Computed values

Q: What does HSE give for C on B's site beside P on N's site in free-standing monolayer h-BN (remark: such sites, shapes and spins missed their lab check)?
A: The Bader charge of the C atom in charge state -1 is 0.00 e, the nearest-neighbour P–C distance in charge state -1 is 1.85 Å and the Bader charge of the P atom in charge state -1 is 0.10 e.

Task: estimate the r²SCAN result for interstitial C in HfZrO4 [P21] (an ordered alloy).
Answer: Q<sub>Bader</sub>(C), q = +4 2.31 e, Q<sub>Bader</sub>(C), q = +2 1.14 e, Q<sub>Bader</sub>(C), q = +1 0.56 e, Q<sub>Bader</sub>(C), q = 0 0.06 e, Q<sub>Bader</sub>(C), q = -1 -0.42 e and Q<sub>Bader</sub>(C), q = -2 -0.95 e